Simulation summary

With r2SCAN, we obtain for the (110) surface of CuNi2O4 in I41/amd a surface formation energy of 1.1 J/m².
Calculations on the (101) facet of As4 Ga2 Si1 Zn1 in I-42m, no. 121 with r²SCAN+rVV10 yield a surface formation energy of 1.1 J/m².
With r2SCAN, we obtain for the (310) facet of Ru2 Sn1 U2 in P4/mbm, no. 127 a surface formation energy of 1.3 J/m².
With r2SCAN, we obtain for the (0001) facet of C2 Hf3 Si1 in P6_3/mmc, no. 194 a surface formation energy of 2.5 J/m².
Calculations on the (100) surface of Zn2GeSiP4 in I-4 with r²SCAN+rVV10 yield a surface formation energy of 1.2 J/m².
Calculations on the (10-10) facet of Ba1 Mg17 S18 Se18 Zn18 in P3m1, no. 156 with r2SCAN yield a surface formation energy of 0.4 J/m².
With r2SCAN, we obtain for the (010) facet of Mo1 O4 Tm1 in P-1, no. 2 a surface formation energy of 1.0 J/m².
With r2SCAN, we obtain for the (100) facet of L12 LuPd3 a surface formation energy of 1.7 J/m².